Simulation summary

* CaB2PtO6 (R-3): PBE volume 11 Å³ per atom